{"compound": "gaseous SeCl(NEtMe)", "system": "name: chloro(ethylmethylamido)selenium", "method": "ωB97X-D3(BJ)", "R_Se–Cl [Å]": 2.208, "R_Se–N [Å]": 1.780, "Cl–Se–N interatomic angle [°]": 102}